1. La3MgO in Pm-3m: r2SCAN+rVV10 density ρ 5.72 g/cm3, decomposition energy ΔE_d (compound minus competing phases) -32 meV atom⁻¹, atomization energy per atom 4.80 eV/atom, total density of states (TDOS) at E_F 0.70 per eV per atom
2. Tc3H in R-3c: r2SCAN meta-GGA density ρ 11.00 g/cm3, decomposition energy ΔE_d (compound minus competing phases) 25 meV atom⁻¹, atomization energy per atom 5.32 eV/atom, total density of states (TDOS) at E_F 0.64 per eV per atom
3. Ta2WRe in Cmmm: r2SCAN meta-GGA density ρ 18.50 g/cm3, decomposition energy ΔE_d (compound minus competing phases) 150 meV atom⁻¹, atomization energy per atom 7.98 eV/atom, total density of states (TDOS) at E_F 0.39 per eV per atom
4. Mg2ZrN2 in P-3m1: r2SCAN+rVV10 density ρ 4.10 g/cm3, decomposition energy ΔE_d (compound minus competing phases) 97 meV atom⁻¹, atomization energy per atom 5.08 eV/atom, total density of states (TDOS) at E_F 0.24 per eV per atom
5. CoPt2 in I4/mmm: r2SCAN meta-GGA density ρ 17.73 g/cm3, decomposition energy ΔE_d (compound minus competing phases) -10 meV atom⁻¹, atomization energy per atom 5.52 eV/atom, total density of states (TDOS) at E_F 0.63 per eV per atom
6. Zr2O3S in P4/nmm: r2SCAN+rVV10 density ρ 5.91 g/cm3, decomposition energy ΔE_d (compound minus competing phases) 26 meV atom⁻¹, atomization energy per atom 7.21 eV/atom
7. Li3BaYMg2Sb4 in P21/m: r2SCAN meta-GGA density ρ 4.43 g/cm3, atomization energy per atom 3.17 eV/atom
8. Sr3Ni2O5 in Immm: r2SCAN+U density ρ 5.64 g/cm3, decomposition energy ΔE_d (compound minus competing phases) 96 meV atom⁻¹
9. W2TeSeS2 in Cm: r2SCAN+rVV10 density ρ 8.51 g/cm3, atomization energy per atom 5.31 eV/atom
10. CdZnS2 in P-4m2: r2SCAN meta-GGA density ρ 4.50 g/cm3, decomposition energy ΔE_d (compound minus competing phases) 20 meV atom⁻¹, atomization energy per atom 2.99 eV/atom
11. spinel CoFe2S4: r2SCAN meta-GGA density ρ 4.21 g/cm3, decomposition energy ΔE_d (compound minus competing phases) 72 meV atom⁻¹, atomization energy per atom 4.18 eV/atom, total density of states (TDOS) at E_F 0.83 per eV per atom
12. Fe4AlSi3 in P4/mmm: r2SCAN meta-GGA density ρ 6.69 g/cm3, decomposition energy ΔE_d (compound minus competing phases) 1 meV atom⁻¹, atomization energy per atom 4.83 eV/atom, total density of states (TDOS) at E_F 0.26 per eV per atom
13. L21 Co2MnSi: r2SCAN meta-GGA density ρ 7.66 g/cm3, decomposition energy ΔE_d (compound minus competing phases) -122 meV atom⁻¹, atomization energy per atom 4.83 eV/atom, total density of states (TDOS) at E_F 0.28 per eV per atom
14. KNiF5 in P212121: r2SCAN meta-GGA density ρ 3.39 g/cm3, decomposition energy ΔE_d (compound minus competing phases) 5 meV atom⁻¹, atomization energy per atom 3.57 eV/atom
15. Rb3O in C2/m: optB86b-vdW density ρ 2.47 g/cm3, decomposition energy ΔE_d (compound minus competing phases) 9 meV atom⁻¹, total density of states (TDOS) at E_F 0.37 per eV per atom
16. Mg3W2Mo3N10 in P63/mmc: r2SCAN meta-GGA density ρ 8.35 g/cm3, decomposition energy ΔE_d (compound minus competing phases) 21 meV atom⁻¹, atomization energy per atom 5.62 eV/atom
17. AgZn3 in Pmmn: r2SCAN meta-GGA density ρ 8.54 g/cm3, decomposition energy ΔE_d (compound minus competing phases) 1 meV atom⁻¹, atomization energy per atom 1.86 eV/atom, total density of states (TDOS) at E_F 0.21 per eV per atom
18. TlGe2Te3 in P-31m: r2SCAN+rVV10 density ρ 6.09 g/cm3, decomposition energy ΔE_d (compound minus competing phases) 43 meV atom⁻¹, atomization energy per atom 3.09 eV/atom, total density of states (TDOS) at E_F 0.05 per eV per atom
19. Sm4MgGa6Al6 in Im-3m: r2SCAN meta-GGA density ρ 5.91 g/cm3, decomposition energy ΔE_d (compound minus competing phases) 33 meV atom⁻¹, total density of states (TDOS) at E_F 0.40 per eV per atom
20. Mg2MnCu3Sb2As in Imm2: r2SCAN meta-GGA density ρ 6.10 g/cm3, decomposition energy ΔE_d (compound minus competing phases) 60 meV atom⁻¹, atomization energy per atom 3.19 eV/atom, total density of states (TDOS) at E_F 0.07 per eV per atom
21. TlMoO4 in P-3: r2SCAN meta-GGA density ρ 5.45 g/cm3, decomposition energy ΔE_d (compound minus competing phases) 20 meV atom⁻¹, atomization energy per atom 4.87 eV/atom
22. Tl4AgGaTe4 in C2: r2SCAN meta-GGA density ρ 7.36 g/cm3, decomposition energy ΔE_d (compound minus competing phases) 30 meV atom⁻¹, atomization energy per atom 2.65 eV/atom
23. CaCoIn4 in Pmma: r2SCAN meta-GGA density ρ 6.95 g/cm3, decomposition energy ΔE_d (compound minus competing phases) 57 meV atom⁻¹, atomization energy per atom 2.97 eV/atom, total density of states (TDOS) at E_F 0.26 per eV per atom
24. Li2CuGaF6 in Pnnm: r2SCAN+D4 density ρ 4.08 g/cm3, decomposition energy ΔE_d (compound minus competing phases) 91 meV atom⁻¹